Computed values

Compound & Space group & System & Functional & Remark & A$_{iso}$(²⁹Si) [MHz] & Silicon-29 dipolar hyperfine coupling constant (A∥ − A$_{iso}$)/2 [MHz] \\
\hline
diamond cubic Si & Fd-3m & Se on Si's site next to a vacancy of Si, charge +1, spin 1/2, about Cs symmetry, nucleus: Si with 4 Si at 2.34 to 2.38 Å, 5.92 Å from the atom with the most spin, mean of 2 alike & PBEsol on HSE06 geometries & the isotropic part lacks core polarization & -15.0 & -3.44 \\